First-principles data

| Crystal | Symmetry | Method | Volume [Å³ per atom] |
|---|---|---|---|
| trigonal YInAlN3 | P3m1 | SevenNet-0 (machine-learned potential) | 12.1 |
| orthorhombic In2GaAlP4 | Pmm2 | SevenNet-0 (machine-learned potential) | 23.5 |